Calculated properties

compound	space group	case	theory	result	measured
Th₂UPdPt₆	I4/mmm	-	r2SCAN+rVV10	mass density 16.88 g/cc; energy above the lowest-energy combination of other phases 4 meV per atom; cohesive energy 7.09 eV atom⁻¹; DOS at EF 0.29 per eV per atom	-
Ca4MnO5	C2/m	-	r2SCAN+U	atomic volume 13 Å³/atom	-
Al2V3Mo7O18	P1	-	r2SCAN+U	energy by which FM order is favored over the best competing order -166 meV per magnetic atom	-
KCo2O4	I-4	-	r2SCAN+U	total magnetic moment per atom 0.1 μB/atom	-
ZnHfF₆	R-3	-	HSE06	theoretical direct band gap 9.17 eV	-
RbMnFeCl₆	F-43m	-	r2SCAN+U+rVV10	mass density 2.92 g/cc; energy above the lowest-energy combination of other phases 76 meV per atom	-
LiEuF₃	P6₃/m	transition: Curie	r2SCAN fit to orders	paramagnetic Curie temperature θp by total-energy mapping of magnetic orders 22 K; magnon bandwidth from energy mapping 2 meV; spin-wave stiffness D from energy mapping 5 meV Å²	-
CsCl-type PuRu	-	-	PBE	mass density 14.79 g/cc; energy above the lowest-energy combination of other phases 8 meV per atom; cohesive energy 5.18 eV atom⁻¹; DOS at EF 2.83 per eV per atom	density 14.87 g/cm³ (CsCl type, from X-ray cell)